When RuOCl$_{4}$ (space group I4, No. 79) is calculated with HSE06+D3, the average volume per atom is 24 Å^3/atom.
We ran r2SCAN+rVV10 on the (001) surface of MgHg2CdSe4 (space group I-42m) and found that its VBM depth below vacuum is 5.9 eV.